DFT results

compound	space group	functional	result	measured
TmCoSi$_2$	Cmcm, #63	DFT (r2SCAN)	density 7.56 g/cm^3; energy above the convex hull of competing phases 6 meV atom⁻¹; electronic DOS g(E$_F$) 0.42 per eV per atom	-
CuAlGeTe4	I-4	r2SCAN+rVV10	density 5.49 g/cm^3; energy above the convex hull of competing phases -3 meV atom⁻¹; cohesion energy 3.39 eV atom⁻¹	-
Hf$_6$Rh$_7$Al$_{16}$	Fm$\bar{3}$m, #225	DFT (r2SCAN)	density 8.10 g/cm^3; energy above the convex hull of competing phases -30 meV atom⁻¹; cohesion energy 5.47 eV atom⁻¹; electronic DOS g(E$_F$) 0.55 per eV per atom	-
Mn2VGe	I4/mmm	DFT (r2SCAN)	density 6.90 g/cm^3; energy above the convex hull of competing phases 0 meV atom⁻¹; cohesion energy 4.00 eV atom⁻¹; electronic DOS g(E$_F$) 0.49 per eV per atom	-
Ag$_2$HgSiTeS$_3$	Cm, #8	r2SCAN+rVV10	density 5.84 g/cm^3; energy above the convex hull of competing phases 68 meV atom⁻¹; cohesion energy 3.27 eV atom⁻¹	-
wurtzite HgSe	P63mc	r2SCAN+rVV10	density 8.00 g/cm^3; energy above the convex hull of competing phases 29 meV atom⁻¹; cohesion energy 1.95 eV atom⁻¹; electronic DOS g(E$_F$) 0.01 per eV per atom	HgSe (F-43m): density 8.25 g/cm³ (300 K), cohesive energy 1.82 eV per atom (298 K)
NaFe$_2$GeN	Cmcm, #63	DFT (r2SCAN)	density 5.30 g/cm^3; energy above the convex hull of competing phases 112 meV atom⁻¹; cohesion energy 3.89 eV atom⁻¹; electronic DOS g(E$_F$) 0.33 per eV per atom	-
IST	Immm, #71	r2SCAN+rVV10	density 6.92 g/cm^3; energy above the convex hull of competing phases 43 meV atom⁻¹; cohesion energy 2.94 eV atom⁻¹; electronic DOS g(E$_F$) 0.27 per eV per atom	-
BaRhSn	Pnma, #62	DFT (r2SCAN)	density 7.71 g/cm^3; energy above the convex hull of competing phases 98 meV atom⁻¹; cohesion energy 4.13 eV atom⁻¹; electronic DOS g(E$_F$) 0.70 per eV per atom	-
iron(II) pyrophosphate	P2$_1$/c, #14	r2SCAN+U	density 3.89 g/cm^3; energy above the convex hull of competing phases -19 meV atom⁻¹	-
Ca$_2$Cu$_7$Al$_3$	P2/m, #10	DFT (r2SCAN)	density 5.34 g/cm^3; energy above the convex hull of competing phases 5 meV atom⁻¹; cohesion energy 3.77 eV atom⁻¹; electronic DOS g(E$_F$) 0.45 per eV per atom	-
Cu17In2	R-3m	DFT (r2SCAN)	density 8.85 g/cm^3; energy above the convex hull of competing phases 82 meV atom⁻¹; cohesion energy 3.67 eV atom⁻¹; electronic DOS g(E$_F$) 0.32 per eV per atom	-
MgCoGa$_2$	P2$_1$/c, #14	DFT (PBEsol)	density 6.26 g/cm^3; energy above the convex hull of competing phases -40 meV atom⁻¹; electronic DOS g(E$_F$) 0.22 per eV per atom	-
Rb$_2$MnSe$_3$	Cmcm, #63	DFT (r2SCAN)	density 4.09 g/cm^3; energy above the convex hull of competing phases 76 meV atom⁻¹; cohesion energy 3.10 eV atom⁻¹; electronic DOS g(E$_F$) 0.10 per eV per atom	-
CsLiSO$_3$·2H$_2$O	Cm, #8	r2SCAN+rVV10	density 2.87 g/cm^3; energy above the convex hull of competing phases 45 meV atom⁻¹; cohesion energy 3.93 eV atom⁻¹	-
AcVO$_4$	I4$_1$/amd, #141	r2SCAN+U	density 5.79 g/cm^3; energy above the convex hull of competing phases -241 meV atom⁻¹	-